DFT-r2SCAN predicts that orthorhombic Mg1 O4 Se1 (No. 74) (remark: or more) has a hole mass in the heaviest direction of 50 mₑ.